DFT results

Ba2FeTaO6 (Fm-3m); r2SCAN+U and HSE06; static permittivity: 47.6
barite-type CsClO4, electrons in the conduction band; r2SCAN+SOC; highest power factor over relaxation time (300 K): 3.1 ×10¹⁰ W/(m K² s); highest power factor over relaxation time (600 K): 8.4 ×10¹⁰ W/(m K² s); highest power factor over relaxation time (900 K): 15 ×10¹⁰ W/(m K² s)
WRu3 (P-6m2); r²SCAN; superconducting gap: 1.3 meV; gap spread: 29 %; London penetration depth: 38 nm; coherence length: 47 nm; Sommerfeld coefficient with phonon enhancement: 17 mJ/(K² mol of formula units); states of both spins at Fermi level: 1.01 per eV per atom
V2OF4 (C2/c), T/K = 600; r2SCAN+U; median free path (heat carriers): 15 nm; median speed (heat carriers): 3.3 km/s; median lifetime (heat carriers): 3.7 ps
Na4CuAuAs2 (C2/m), T/K = 300; r²SCAN; lattice thermal conductivity (a): 1.5 W/(m K); lattice thermal conductivity (b): 1.3 W/(m K); lattice thermal conductivity (c): 1.7 W/(m K)
Cs4IrO4 (C2/m); r2SCAN and HSE06; static permittivity: 9.8
MnZr(AsO4)2 (I-4m2); r2SCAN+U; rms displacement along one axis at 298 K (Mn): 0.077 Å; rms displacement along one axis at 298 K (Zr): 0.060 Å; rms displacement along one axis at 298 K (As): 0.062 Å; rms displacement along one axis at 298 K (O): 0.090 Å
CaAgBi (P63/mmc); r2SCAN+SOC (remark: The undoped crystal's own electrons and holes change the coefficient by 10 μV/K or more up to 10²⁰ per cm³ at 300 K, up to 10²⁰ at 600 K and up to 10²⁰ at 900 K, and the second set's often at heavier doping and lower temperature too. Those values, of which some even have their sign reversed, hang on the overlap, and on giving electrons and holes the same relaxation time. r2SCAN can close a real gap. HSE06 gives these bands no gap); undoped conductivity over relaxation time (a, 300 K): 44 ×10¹⁸ per Ω m s; undoped conductivity over relaxation time (a, 600 K): 47 ×10¹⁸ per Ω m s; undoped conductivity over relaxation time (a, 900 K): 51 ×10¹⁸ per Ω m s; undoped conductivity over relaxation time (c, 300 K): 12 ×10¹⁸ per Ω m s; undoped conductivity over relaxation time (c, 600 K): 13 ×10¹⁸ per Ω m s; undoped conductivity over relaxation time (c, 900 K): 14 ×10¹⁸ per Ω m s
Ba2NiTe4O10Cl2 (P-1), at 300 K; r2SCAN+U; median speed (heat carriers along the worst direction): 1.3 km/s; median lifetime (heat carriers along the worst direction): 12 ps
Bi2Ge3Te6 (R3m), T/K = 600; r2SCAN+rVV10; median free path (heat carriers): 4.6 nm; median speed (heat carriers): 1.1 km/s; median lifetime (heat carriers): 4.0 ps
Ba3Se2S (Immm); r2SCAN+rVV10; highest phonon frequency: 223 cm-1; highest longitudinal phonon frequency at gamma: 223 cm-1; mean phonon frequency: 109 cm-1; Debye temperature of the mean phonon frequency: 209 K; widest phonon gap: 0 cm-1; zero point energy: 20.3 meV/atom
Ca2MnWN4 (Pmn21); r²SCAN; mean on site force constant (Ca): 142 N/m; mean on site force constant (Mn): 131 N/m; mean on site force constant (W): 759 N/m; mean on site force constant (N): 244 N/m
Ca2HfS4 (Cmmm), hole carriers; HSE06+SOC; Seebeck coefficient at 600 K (doping 1e+18 per cm³): 638 μV/K; Seebeck coefficient at 600 K (doping 1e+19 per cm³): 442 μV/K; Seebeck coefficient at 600 K (doping 1e+20 per cm³): 264 μV/K; Seebeck coefficient at 600 K (doping 1e+21 per cm³): 138 μV/K
Cs2HgSe2 (Pbam); r2SCAN+rVV10; rms displacement along one axis at 298 K (Cs): 0.175 Å; rms displacement along one axis at 298 K (Hg): 0.176 Å; rms displacement along one axis at 298 K (Se): 0.173 Å
sulvanite Cu3VS4, T/K = 300; r²SCAN; frequency below which heat is carried (50%): 35 cm-1; frequency below which heat is carried (90%): 76 cm-1
Sr3WO6 (P21/c); r²SCAN; electron Frohlich coupling: 3.25; electron polaron binding: 214 meV; electron polaron mass: 2.1 m_e; mean longitudinal polar phonon: 63 meV